Calculated properties

compound & space group & system & functional & formation energy E_f [eV] \\
\hline
AgInO5Se & C2/c, No. 15 & neutral selenium vacancy, pure-element reservoirs, 32-atom supercell & MACE-MPA-0 (machine-learned potential) & 7.14 \\